DFT (PBEsol) predicts that Pd_i in diamond cubic elemental silicon [No. 227] (in the most stable geometry along its diffusion pathway) (remark: the same calculation in r2SCAN missed its lab check) has a relaxation volume of the defect with charge 0 of 7.2 Å^3.